{"formula": "sulvanite (Cu3VS4)", "xc": "derived from the RPA on formation and cohesion (on r2SCAN's orbitals)", "E_form(RPA) normalised by the number of S atoms [eV]": -1.29}
{"formula": "sulvanite Cu3NbS4", "xc": "derived from the RPA on formation and cohesion (on r2SCAN's orbitals)", "E_form(RPA) normalised by the number of S atoms [eV]": -1.35}